| formula | functional | remark | segregation energy, E_seg, with respect to the most stable bulk site in Nb (negative for attraction) [eV] |
|---|---|---|---|
| cobalt migration along a Σ5 [001](310) symmetric tilt grain boundary of bcc-Nb | RPBE | the same calculation in r2SCAN missed its lab check; metastable, as the host can rebuild around the defect | -0.23 |